Calculated properties

When Mo4N3 [C2/m] is calculated with r2SCAN meta-GGA, the Debye characteristic temperature from elastic data is 615.9 K.

When CsCaP [P4/nmm] is calculated with mBEEF, the computed band-gap energy is 2.23 eV.

We ran r2SCAN meta-GGA on orthorhombic LaLuMgO4 [Aem2] and found that its cell volume per atom is 12.8 Å³ per atom.

We ran DFT (PBEsol) on cubic CaFe3O4 [Pm-3m] (uud spin arrangement) and found that its net magnetic moment μ is 0.50 μB/atom.